{"compound": "Na3FeO4", "space_group": "Pmn2_1", "system": "biaxially strained by +1.6% in the (001) plane", "method": "PBE", "maximum site-projected spin moment [μ_B]": 2.105}
{"compound": "Cs2Tl2MnO4", "space_group": "P21/m", "method": "r2SCAN", "maximum site-projected spin moment [μ_B]": 2.700}
{"compound": "Na3NiSb2", "space_group": "Ibam", "method": "PBE", "maximum site-projected spin moment [μ_B]": 0.000}
{"compound": "Mg2MnGaO5", "space_group": "Ima2", "method": "PBE+U", "maximum site-projected spin moment [μ_B]": 3.850}